DFT results

compound & system & functional & remark & result \\
\hline
ZnTe (F-43m) with In on 1.56% of the Zn sites (2.8×10²⁰ cm⁻³) & periodic array of neutral dopants, at the undoped r2SCAN+rVV10 lattice, no spin-orbit coupling & r²SCAN & not checked against measurements; its carriers are neither clearly free nor bound & relative conduction band velocity at E$_{F}$ assuming one electron per dopant (doped over undoped, with the dopant-array band-folding correction) 0.99; unfolded conduction-band spectral weight at the Fermi level expected for one electron per dopant 90 %; In contribution to the conduction band at the energy reached by filling it with one electron per dopant 0.7 %; pre-doping CB weight on the replaced atom at E$_{F}$ for 1 e⁻ per dopant 0.8 % \\
Hf-doped anatase TiO$_{2}$ (I41/amd) with 1.56% of the Ti sites substituted (4.6×10²⁰ cm⁻³) & neutral dopants arranged periodically, fixed undoped r2SCAN cell, without spin-orbit interaction & r²SCAN & not checked against measurements & relative conduction band velocity at E$_{F}$ assuming one electron per dopant (doped over undoped, with the dopant-array band-folding correction) 1; unfolded conduction-band spectral weight at the Fermi level expected for one electron per dopant 98 %; Hf contribution to the conduction band at the energy reached by filling it with one electron per dopant 0.1 %; pre-doping CB weight on the replaced atom at E$_{F}$ for 1 e⁻ per dopant 1.5 % \\